Simulation summary

## gallium monoxide (GaO) (P41212), valence-band holes
HSE06 with spin–orbit coupling results
remark: The holes are so heavy that they may hop rather than move in bands, which the calculation assumes
Seebeck coefficient (1e+18 cm⁻³ doping, 900 K): 868 μV/K
Seebeck coefficient (1e+19 cm⁻³ doping, 900 K): 670 μV/K
Seebeck coefficient (1e+20 cm⁻³ doping, 900 K): 471 μV/K
Seebeck coefficient (1e+21 cm⁻³ doping, 900 K): 269 μV/K

## TlCl2 (I41/a), valence-band holes
HSE06 with spin–orbit coupling results
remark: The holes are so heavy that they may hop rather than move in bands, which the calculation assumes
Seebeck coefficient (1e+18 cm⁻³ doping, 900 K): 821 μV/K
Seebeck coefficient (1e+19 cm⁻³ doping, 900 K): 622 μV/K
Seebeck coefficient (1e+20 cm⁻³ doping, 900 K): 424 μV/K
Seebeck coefficient (1e+21 cm⁻³ doping, 900 K): 226 μV/K

## cobalt arsenic sulfide (CoAsS) (Pmn21), valence-band holes
HSE06 with spin–orbit coupling results
Seebeck coefficient (1e+18 cm⁻³ doping, 900 K): 392 μV/K
Seebeck coefficient (1e+19 cm⁻³ doping, 900 K): 381 μV/K
Seebeck coefficient (1e+20 cm⁻³ doping, 900 K): 197 μV/K
Seebeck coefficient (1e+21 cm⁻³ doping, 900 K): 58 μV/K

## karrooite (magnesium dititanate), n-type conduction
r2SCAN with spin–orbit coupling results
Seebeck coefficient (1e+18 cm⁻³ doping, 900 K): -770 μV/K
Seebeck coefficient (1e+19 cm⁻³ doping, 900 K): -572 μV/K
Seebeck coefficient (1e+20 cm⁻³ doping, 900 K): -374 μV/K
Seebeck coefficient (1e+21 cm⁻³ doping, 900 K): -177 μV/K

## AgZrF5 (Immm), electrons
r2SCAN with spin–orbit coupling results
Seebeck coefficient (1e+18 cm⁻³ doping, 900 K): -692 μV/K
Seebeck coefficient (1e+19 cm⁻³ doping, 900 K): -495 μV/K
Seebeck coefficient (1e+20 cm⁻³ doping, 900 K): -311 μV/K
Seebeck coefficient (1e+21 cm⁻³ doping, 900 K): -185 μV/K

## bismuth metaphosphate (BiP3O9) (P21/c), valence-band holes
HSE06 with spin–orbit coupling results
Seebeck coefficient (1e+18 cm⁻³ doping, 900 K): 710 μV/K
Seebeck coefficient (1e+19 cm⁻³ doping, 900 K): 512 μV/K
Seebeck coefficient (1e+20 cm⁻³ doping, 900 K): 314 μV/K
Seebeck coefficient (1e+21 cm⁻³ doping, 900 K): 124 μV/K

## BeAs2 (P21/c), holes
HSE06 with spin–orbit coupling results
Seebeck coefficient (1e+18 cm⁻³ doping, 900 K): 619 μV/K
Seebeck coefficient (1e+19 cm⁻³ doping, 900 K): 422 μV/K
Seebeck coefficient (1e+20 cm⁻³ doping, 900 K): 230 μV/K
Seebeck coefficient (1e+21 cm⁻³ doping, 900 K): 82 μV/K

## bismuth diselenide (BiSe2) (C2/m), valence-band holes
HSE06 with spin–orbit coupling results
Seebeck coefficient (1e+18 cm⁻³ doping, 900 K): 314 μV/K
Seebeck coefficient (1e+19 cm⁻³ doping, 900 K): 428 μV/K
Seebeck coefficient (1e+20 cm⁻³ doping, 900 K): 250 μV/K
Seebeck coefficient (1e+21 cm⁻³ doping, 900 K): 109 μV/K